First-principles data

YSi2 [P6/mmm], In substituting for Si, 1 in 16 | GGA-PBEsol | density of states within about 0.4 eV of the Fermi energy: 0.491 states/eV per atom
CaCo2As2 [I4/mmm], Ge substituting for As, 25% Ge | GGA-PBEsol | density of states within about 0.4 eV of the Fermi energy: 0.687 states/eV per atom | total magnetic moment per cell: 2.062 μ_B | largest single-site spin moment (m_max): 0.525 μ_B
ordered PtS0.25Se1.75 [Pm] | r2SCAN+D3(BJ) | density of states within about 0.4 eV of the Fermi energy: 0.196 states/eV per atom
TaMo2ReS8 [Pmm2] | LDA | density of states within about 0.4 eV of the Fermi energy: 0.369 states/eV per atom